Relaxed structures from a DFT study of adsorbed atomic H on the (110) surface of NiAl (Pm-3m); unreconstructed, with the step along [1-11], on the vicinal (5 4 -1) surface with terraces 10.5 Å wide, one H per 9.9 Å of step

They can include metastable forms, forms that only their symmetry keeps from distorting, and reference structures, such as a clean host or a free molecule. Many lattices were held, and may come from another functional.

A slab (46 Al, 1 H and 46 Ni atoms), relaxed in PBEsol with the first 44 atoms held:
93
Lattice="9.9174 0 0 0 10.712 0 0 0 23.7" pbc="T T F"
Al 0.826 6.886 5.491
Ni 3.306 6.886 5.491
Al 5.785 6.886 5.491
Ni 8.264 6.886 5.491
Ni 1.653 9.182 5.932
Al 4.132 9.182 5.932
Ni 6.612 9.182 5.932
Al 9.091 9.182 5.932
Ni 0 0.765 6.374
Al 2.479 0.765 6.374
Ni 4.959 0.765 6.374
Al 7.438 0.765 6.374
Al 0.826 3.061 6.816
Ni 3.306 3.061 6.816
Al 5.785 3.061 6.816
Ni 8.264 3.061 6.816
Ni 1.653 5.356 7.258
Al 4.132 5.356 7.258
Ni 6.612 5.356 7.258
Al 9.091 5.356 7.258
Ni 0 7.651 7.699
Al 2.479 7.651 7.699
Ni 4.959 7.651 7.699
Al 7.438 7.651 7.699
Al 0.826 9.947 8.141
Ni 3.306 9.947 8.141
Al 5.785 9.947 8.141
Ni 8.264 9.947 8.141
Ni 1.653 1.53 8.583
Al 4.132 1.53 8.583
Ni 6.612 1.53 8.583
Al 9.091 1.53 8.583
Ni 0 3.826 9.025
Al 2.479 3.826 9.025
Ni 4.959 3.826 9.025
Al 7.438 3.826 9.025
Al 0.826 6.121 9.466
Ni 3.306 6.121 9.466
Al 5.785 6.121 9.466
Ni 8.264 6.121 9.466
Ni 1.653 8.417 9.908
Al 4.132 8.417 9.908
Ni 6.612 8.417 9.908
Al 9.091 8.417 9.908
Ni 0.007 10.707 10.339
Al 2.481 10.706 10.336
Ni 4.961 10.703 10.338
Al 7.442 10.701 10.334
Al 0.83 2.296 10.768
Ni 3.31 2.293 10.759
Al 5.789 2.288 10.767
Ni 8.266 2.281 10.756
Ni 1.606 4.601 11.259
Al 4.096 4.604 11.268
Ni 6.558 4.587 11.251
Al 9.055 4.593 11.257
Al 2.459 6.88 11.662
Ni 4.922 6.854 11.715
Al 7.417 6.868 11.684
Ni 9.897 6.853 11.721
Al 0.809 9.167 12.101
Ni 3.285 9.169 12.099
Al 5.77 9.169 12.092
Ni 8.245 9.157 12.102
Ni 1.645 0.746 12.518
Ni 6.611 0.728 12.517
Al 9.089 0.74 12.531
Al 4.132 0.761 12.522
Ni 0.023 3.038 12.944
Al 2.503 3.045 12.928
Al 7.457 3.029 12.924
Ni 4.993 3.057 12.939
Ni 3.204 5.433 13.547
Ni 8.197 5.378 13.485
Al 0.757 5.361 13.581
Al 5.753 5.397 13.6
Ni 1.64 7.671 13.8
Ni 6.587 7.707 13.78
Al 9.063 7.646 13.978
Al 4.144 7.703 13.954
Ni 9.901 9.937 14.21
Ni 4.939 9.974 14.198
Al 2.463 9.913 14.403
Al 7.423 9.911 14.41
Ni 3.297 1.482 14.616
Ni 8.254 1.483 14.623
H 2.598 6.568 14.607
Al 0.807 1.426 14.835
Al 5.775 1.451 14.829
Ni 1.682 3.616 14.992
Ni 6.652 3.652 14.983
Al 4.125 3.709 15.141
Al 9.078 3.724 15.153

A slab (46 Al, 1 H and 46 Ni atoms), relaxed in PBEsol with the first 44 atoms held:
93
Lattice="9.9174 0 0 0 10.712 0 0 0 23.7" pbc="T T F"
Al 0.826 6.886 5.491
Ni 3.306 6.886 5.491
Al 5.785 6.886 5.491
Ni 8.264 6.886 5.491
Ni 1.653 9.182 5.932
Al 4.132 9.182 5.932
Ni 6.612 9.182 5.932
Al 9.091 9.182 5.932
Ni 0 0.765 6.374
Al 2.479 0.765 6.374
Ni 4.959 0.765 6.374
Al 7.438 0.765 6.374
Al 0.826 3.061 6.816
Ni 3.306 3.061 6.816
Al 5.785 3.061 6.816
Ni 8.264 3.061 6.816
Ni 1.653 5.356 7.258
Al 4.132 5.356 7.258
Ni 6.612 5.356 7.258
Al 9.091 5.356 7.258
Ni 0 7.651 7.699
Al 2.479 7.651 7.699
Ni 4.959 7.651 7.699
Al 7.438 7.651 7.699
Al 0.826 9.947 8.141
Ni 3.306 9.947 8.141
Al 5.785 9.947 8.141
Ni 8.264 9.947 8.141
Ni 1.653 1.53 8.583
Al 4.132 1.53 8.583
Ni 6.612 1.53 8.583
Al 9.091 1.53 8.583
Ni 0 3.826 9.025
Al 2.479 3.826 9.025
Ni 4.959 3.826 9.025
Al 7.438 3.826 9.025
Al 0.826 6.121 9.466
Ni 3.306 6.121 9.466
Al 5.785 6.121 9.466
Ni 8.264 6.121 9.466
Ni 1.653 8.417 9.908
Al 4.132 8.417 9.908
Ni 6.612 8.417 9.908
Al 9.091 8.417 9.908
Ni 4.97 0.001 10.341
Ni 0.007 10.706 10.334
Al 2.487 10.706 10.329
Al 7.444 10.707 10.336
Al 0.831 2.298 10.776
Ni 3.305 2.294 10.77
Al 5.789 2.301 10.769
Ni 8.279 2.293 10.767
Ni 1.622 4.595 11.229
Ni 6.582 4.607 11.248
Al 9.072 4.603 11.247
Al 4.111 4.602 11.26
Al 2.465 6.881 11.681
Ni 4.938 6.865 11.706
Al 7.424 6.88 11.69
Ni 9.895 6.864 11.696
Al 0.809 9.176 12.093
Ni 3.289 9.178 12.099
Al 5.767 9.181 12.101
Ni 8.245 9.172 12.105
Ni 1.659 0.744 12.502
Al 4.135 0.771 12.53
Ni 6.613 0.756 12.52
Al 9.098 0.754 12.526
Al 7.456 3.047 12.926
Ni 0.005 3.075 12.954
Al 2.483 3.059 12.953
Ni 4.994 3.075 12.95
Ni 3.267 5.399 13.465
Ni 8.235 5.368 13.467
Al 0.826 5.393 13.561
Al 5.776 5.411 13.601
Ni 1.624 7.716 13.772
Ni 6.586 7.727 13.782
Al 9.068 7.643 13.975
Al 4.107 7.666 13.975
Ni 9.899 9.946 14.2
Ni 4.935 9.974 14.206
Al 2.465 9.92 14.405
Al 7.427 9.933 14.408
Ni 3.292 1.503 14.622
Ni 8.263 1.513 14.613
Al 0.816 1.448 14.79
Al 5.774 1.463 14.835
Ni 6.664 3.663 14.992
Ni 1.659 3.674 15.07
Al 4.103 3.752 15.143
Al 9.098 3.76 15.196
H 0.609 4.203 16.181

A slab (46 Al, 1 H and 46 Ni atoms), relaxed in PBEsol with the first 44 atoms held:
93
Lattice="9.9174 0 0 0 10.712 0 0 0 23.7" pbc="T T F"
Al 0.826 6.886 5.491
Ni 3.306 6.886 5.491
Al 5.785 6.886 5.491
Ni 8.264 6.886 5.491
Ni 1.653 9.182 5.932
Al 4.132 9.182 5.932
Ni 6.612 9.182 5.932
Al 9.091 9.182 5.932
Ni 0 0.765 6.374
Al 2.479 0.765 6.374
Ni 4.959 0.765 6.374
Al 7.438 0.765 6.374
Al 0.826 3.061 6.816
Ni 3.306 3.061 6.816
Al 5.785 3.061 6.816
Ni 8.264 3.061 6.816
Ni 1.653 5.356 7.258
Al 4.132 5.356 7.258
Ni 6.612 5.356 7.258
Al 9.091 5.356 7.258
Ni 0 7.651 7.699
Al 2.479 7.651 7.699
Ni 4.959 7.651 7.699
Al 7.438 7.651 7.699
Al 0.826 9.947 8.141
Ni 3.306 9.947 8.141
Al 5.785 9.947 8.141
Ni 8.264 9.947 8.141
Ni 1.653 1.53 8.583
Al 4.132 1.53 8.583
Ni 6.612 1.53 8.583
Al 9.091 1.53 8.583
Ni 0 3.826 9.025
Al 2.479 3.826 9.025
Ni 4.959 3.826 9.025
Al 7.438 3.826 9.025
Al 0.826 6.121 9.466
Ni 3.306 6.121 9.466
Al 5.785 6.121 9.466
Ni 8.264 6.121 9.466
Ni 1.653 8.417 9.908
Al 4.132 8.417 9.908
Ni 6.612 8.417 9.908
Al 9.091 8.417 9.908
Ni 0.007 10.702 10.33
Al 2.479 10.703 10.339
Ni 4.96 10.706 10.337
Al 7.437 10.703 10.332
Ni 8.263 2.29 10.743
Al 0.828 2.292 10.767
Ni 3.306 2.286 10.752
Al 5.786 2.289 10.769
Ni 1.606 4.588 11.246
Ni 6.563 4.587 11.245
Al 4.101 4.593 11.256
Al 9.06 4.595 11.259
Ni 4.925 6.848 11.713
Al 2.454 6.873 11.69
Al 7.416 6.872 11.684
Ni 9.886 6.854 11.704
Al 0.797 9.169 12.107
Ni 3.278 9.171 12.109
Al 5.751 9.164 12.09
Ni 8.238 9.18 12.11
Ni 1.629 0.737 12.528
Ni 6.608 0.737 12.525
Al 4.124 0.755 12.522
Al 9.084 0.764 12.491
Ni 0.021 3.045 12.95
Al 2.501 3.035 12.922
Al 7.458 3.031 12.926
Ni 4.987 3.051 12.944
Ni 3.254 5.371 13.477
Ni 8.212 5.377 13.475
Al 0.801 5.401 13.589
Al 5.767 5.385 13.599
Ni 1.607 7.712 13.787
Ni 6.561 7.694 13.773
Al 4.09 7.647 13.976
Al 9.051 7.654 13.966
Ni 4.91 9.956 14.203
Ni 9.852 10 14.241
Al 2.446 9.914 14.411
Al 7.358 9.887 14.371
Ni 8.283 1.446 14.643
Ni 3.307 1.485 14.621
Al 5.77 1.444 14.829
Al 0.86 1.497 14.803
Ni 6.665 3.637 14.993
Ni 1.714 3.684 14.989
Al 4.138 3.73 15.146
Al 9.089 3.738 15.143
H 8.945 0.102 15.384

A slab (46 Al, 1 H and 46 Ni atoms), relaxed in PBEsol with the first 44 atoms held:
93
Lattice="9.9174 0 0 0 10.712 0 0 0 23.7" pbc="T T F"
Al 0.826 6.886 5.491
Ni 3.306 6.886 5.491
Al 5.785 6.886 5.491
Ni 8.264 6.886 5.491
Ni 1.653 9.182 5.932
Al 4.132 9.182 5.932
Ni 6.612 9.182 5.932
Al 9.091 9.182 5.932
Ni 0 0.765 6.374
Al 2.479 0.765 6.374
Ni 4.959 0.765 6.374
Al 7.438 0.765 6.374
Al 0.826 3.061 6.816
Ni 3.306 3.061 6.816
Al 5.785 3.061 6.816
Ni 8.264 3.061 6.816
Ni 1.653 5.356 7.258
Al 4.132 5.356 7.258
Ni 6.612 5.356 7.258
Al 9.091 5.356 7.258
Ni 0 7.651 7.699
Al 2.479 7.651 7.699
Ni 4.959 7.651 7.699
Al 7.438 7.651 7.699
Al 0.826 9.947 8.141
Ni 3.306 9.947 8.141
Al 5.785 9.947 8.141
Ni 8.264 9.947 8.141
Ni 1.653 1.53 8.583
Al 4.132 1.53 8.583
Ni 6.612 1.53 8.583
Al 9.091 1.53 8.583
Ni 0 3.826 9.025
Al 2.479 3.826 9.025
Ni 4.959 3.826 9.025
Al 7.438 3.826 9.025
Al 0.826 6.121 9.466
Ni 3.306 6.121 9.466
Al 5.785 6.121 9.466
Ni 8.264 6.121 9.466
Ni 1.653 8.417 9.908
Al 4.132 8.417 9.908
Ni 6.612 8.417 9.908
Al 9.091 8.417 9.908
Ni 0.003 0.002 10.336
Al 2.481 10.708 10.328
Ni 4.966 10.708 10.334
Al 7.441 10.705 10.333
Ni 3.315 2.289 10.746
Ni 8.269 2.288 10.75
Al 0.833 2.298 10.768
Al 5.794 2.297 10.767
Ni 1.614 4.597 11.259
Al 4.105 4.603 11.268
Ni 6.568 4.596 11.252
Al 9.062 4.6 11.257
Al 2.462 6.877 11.695
Ni 4.929 6.853 11.719
Al 7.415 6.88 11.69
Ni 9.886 6.868 11.699
Al 0.799 9.185 12.086
Ni 3.283 9.184 12.09
Al 5.764 9.175 12.095
Ni 8.243 9.18 12.101
Ni 1.655 0.742 12.511
Ni 6.616 0.749 12.514
Al 4.141 0.759 12.517
Al 9.099 0.771 12.526
Al 2.522 3.022 12.908
Al 7.477 3.043 12.924
Ni 5.001 3.059 12.943
Ni 0.064 3.075 12.952
Ni 3.226 5.407 13.548
Ni 8.211 5.393 13.483
Al 0.774 5.421 13.57
Al 5.768 5.401 13.606
Ni 1.595 7.748 13.762
Ni 6.572 7.724 13.784
Al 4.098 7.687 13.959
Al 9.055 7.67 13.98
Ni 4.937 9.973 14.204
Ni 9.898 9.977 14.205
Al 2.463 9.924 14.412
Al 7.426 9.925 14.408
Ni 3.314 1.483 14.611
Ni 8.275 1.499 14.623
Al 5.798 1.443 14.836
Al 0.833 1.473 14.827
Ni 1.75 3.697 14.97
Ni 6.675 3.652 14.992
Al 9.104 3.745 15.143
H 2.741 5.022 15.119
Al 4.189 3.668 15.166

A slab (46 Al, 1 H and 46 Ni atoms), relaxed in PBEsol with the first 44 atoms held:
93
Lattice="9.9174 0 0 0 10.712 0 0 0 23.7" pbc="T T F"
Al 0.826 6.886 5.491
Ni 3.306 6.886 5.491
Al 5.785 6.886 5.491
Ni 8.264 6.886 5.491
Ni 1.653 9.182 5.932
Al 4.132 9.182 5.932
Ni 6.612 9.182 5.932
Al 9.091 9.182 5.932
Ni 0 0.765 6.374
Al 2.479 0.765 6.374
Ni 4.959 0.765 6.374
Al 7.438 0.765 6.374
Al 0.826 3.061 6.816
Ni 3.306 3.061 6.816
Al 5.785 3.061 6.816
Ni 8.264 3.061 6.816
Ni 1.653 5.356 7.258
Al 4.132 5.356 7.258
Ni 6.612 5.356 7.258
Al 9.091 5.356 7.258
Ni 0 7.651 7.699
Al 2.479 7.651 7.699
Ni 4.959 7.651 7.699
Al 7.438 7.651 7.699
Al 0.826 9.947 8.141
Ni 3.306 9.947 8.141
Al 5.785 9.947 8.141
Ni 8.264 9.947 8.141
Ni 1.653 1.53 8.583
Al 4.132 1.53 8.583
Ni 6.612 1.53 8.583
Al 9.091 1.53 8.583
Ni 0 3.826 9.025
Al 2.479 3.826 9.025
Ni 4.959 3.826 9.025
Al 7.438 3.826 9.025
Al 0.826 6.121 9.466
Ni 3.306 6.121 9.466
Al 5.785 6.121 9.466
Ni 8.264 6.121 9.466
Ni 1.653 8.417 9.908
Al 4.132 8.417 9.908
Ni 6.612 8.417 9.908
Al 9.091 8.417 9.908
Ni 4.97 0 10.34
Ni 0.007 10.706 10.333
Al 2.487 10.706 10.329
Al 7.444 10.707 10.336
Al 0.831 2.297 10.775
Ni 3.307 2.295 10.771
Al 5.79 2.3 10.769
Ni 8.279 2.292 10.767
Ni 1.621 4.595 11.228
Al 9.071 4.602 11.247
Al 4.11 4.602 11.261
Ni 6.58 4.607 11.25
Al 2.465 6.88 11.681
Ni 4.937 6.865 11.706
Al 7.423 6.879 11.691
Ni 9.895 6.862 11.696
Al 0.81 9.173 12.093
Ni 3.289 9.178 12.099
Al 5.768 9.179 12.101
Ni 8.245 9.17 12.104
Ni 1.66 0.742 12.501
Al 4.136 0.77 12.53
Ni 6.613 0.754 12.52
Al 9.098 0.753 12.525
Al 7.456 3.045 12.926
Ni 0.005 3.074 12.954
Al 2.483 3.057 12.953
Ni 4.993 3.074 12.95
Ni 3.263 5.397 13.468
Ni 8.232 5.367 13.469
Al 0.824 5.392 13.561
Al 5.774 5.411 13.601
Ni 1.622 7.714 13.772
Ni 6.582 7.725 13.782
Al 9.066 7.643 13.975
Al 4.105 7.664 13.975
Ni 9.9 9.945 14.199
Ni 4.934 9.973 14.206
Al 2.464 9.918 14.405
Al 7.426 9.932 14.409
Ni 3.293 1.498 14.624
Ni 8.264 1.511 14.61
Al 0.817 1.448 14.787
Al 5.774 1.462 14.834
Ni 6.664 3.662 14.991
Ni 1.659 3.673 15.07
Al 4.102 3.75 15.142
Al 9.097 3.758 15.196
H 0.607 4.154 16.201
